formula; symmetry; method; remark; density of states within about 0.4 eV of the Fermi level [states/eV per atom]
trigonal WNbSe2Te2; P3m1; rev-vdW-DF2; doubtful: the average over energy may be far from the value at the Fermi level itself, and can even change the other way; 0.498
Ti9O17; P-1; BEEF-vdW; -; 0.543